First-principles data

Crystal; Symmetry; Case; Theory; Remark; Result
GaInCu2S4; I-4; (1 1 0) slab, CuInS2 termination above S, from the bulk band edges; r2SCAN meta-GGA; -; ionization potential (IP) 5.22 eV
tellurium trioxide (TeO3); Pnna; (0 0 1) slab, half a layer of O termination above Te, from the bulk band edges; HSE06 hybrid DFT; -; ionization potential (IP) 11.12 eV
α-NaFeO2-type HfSrN2; -; (21-34) slab, HfSrN2 termination above HfSrN2, from the bulk band edges; HSE06 hybrid DFT; -; electron affinity 2.09 eV
InGa3N4; P-43m; Ga vacancy; r²SCAN with HSE06 band edges; further charges may be stable; "ZPL position for electron capture by a center of charge +3 1.38 eV; Franck–Condon relaxation energy on electron trapping by the +3 charge state 0.50 eV; photoluminescence peak energy for radiative recombination of a conduction-band electron with the defect in charge state +3 0.88 eV; full width at half maximum of the emission band at 300 K for electron capture at charge +3 0.47 eV"
GaPtV6; Pm-3; (1 1 0) slab, half a layer of V termination above 2 V and PtGa; r2SCAN meta-GGA; -; surface energy σ 2.71 J/m^2
Al3Hf4; P6/mmm; neutral Al vacancy, aluminum-rich environment; r2SCAN meta-GGA; -; ΔEf without atomic relaxation 3.30 eV
C7H3NO4Pb; P21/c; (1 0 -1) slab, H (out of OH2) termination above O (out of CO), CH, C, O, half a layer of Pb2C4, O, C (out of CO), C, OH (out of OH2) and N, from the bulk band edges; HSE06 hybrid DFT; -; ionization potential (IP) 6.81 eV
chalcopyrite cadmium germanium arsenide; -; antisite As on the Cd sublattice; r²SCAN+rVV10 with HSE06 band edges; -; "(+/0) defect level above the top of the valence band 0.52 eV; (+/0) defect level below the bottom of the conduction band 0.00 eV"